With r2SCAN+D4, we obtain for a neutral Va_Cd center in Cd2ZnS3 in Imm2 (30-site supercell) (remark: doubtful: the moment doesn't fit the electron count, so bands are partly filled on this k-mesh) a net μ_spin per cell of 1.735 μB and a maximum local spin moment of 0.225 μB.